DFT results

- low-density a-InGaZnO4 model with ρ = 5.53 g·cm⁻³, O atom (of a hydroxyl; neighbours Zn at 2.03 Å (which has 4 O), Zn at 2.05 Å (4 O), In at 2.47 Å (6 O); H at 0.968 Å; 0.97 Å from the defect) at interstitial H (charge +1; as a hydroxyl; nearest metals Zn at 2.5 Å, Zn at 2.5 Å, In at 2.8 Å, Zn at 3.4 Å and In at 3.5 Å): r2SCAN (remark: such values missed their lab check; a learned potential made the glass) quadrupole coupling C_Q of ¹⁷O -6.77 MHz, field-gradient asymmetry η 0.33